Simulation summary

Calculations on Ge3S4Te2 (space group P3m1, #156) with optB88-vdW yield a DOS within ~0.2 eV of E_F of 0.484 states/eV per atom.
With SevenNet-l3i5 (machine-learned potential), we obtain for Ba9Te2SeC9 (space group P-62m, #189) a volume of 29 Å³/atom.
Calculations on ordered Zr1.5Ti1.5Pb (space group P-6m2, #187) with MACE-MPA-0 (machine-learned potential) (remark: without LO-TO splitting) yield a highest optical phonon frequency at Γ of 153 cm⁻¹.
Calculations on the Co-Pt-Cu compound CoPt2Cu3 (space group Pmmm, #47) ((001) in-plane biaxial strain of +0.5%) with LDA yield a DOS within ~0.2 eV of E_F of 0.733 states/eV per atom, an electron spin polarization in an energy window around E_F of -44.10 %, a largest local magnetic moment (spin contribution) of 1.768 μ_B, an orbital moment of the most magnetic element of 0.013 μ_B, an E_strain of 0.703 meV/atom and an average in-plane normal stress (+ tensile, − compressive) of 1.801 GPa.
Calculations on Cd2Hg4Se3S3 (space group P1) (-1% biaxial strain in the (010) plane) with HSE yield a computed smallest valence-to-conduction band gap at the same k-point of 0.650 eV, an E_strain of 1.667 meV/atom and an average in-plane normal stress (+ tensile, − compressive) of -0.880 GPa.
Calculations on LaFe2Zn2C (space group P4/mmm) with HSE12 (remark: doubtful) yield a lowest ω_opt(Γ) (< 0 if imaginary) of 134.8 cm⁻¹.
Calculations on Sr2VGeO6 (space group Fm-3m, #225) (shear strain of +2.25% between the [001] and [110] directions) with BLYP yield a net magnetic moment μ of 0.1 μ_B/atom.
With GGA-PBEsol, we obtain for the iron tantalum niobium oxide FeTaNbO6 (space group Cm, #8) (moments aligned in the same direction) a largest local magnetic moment (spin contribution) of 3.539 μ_B.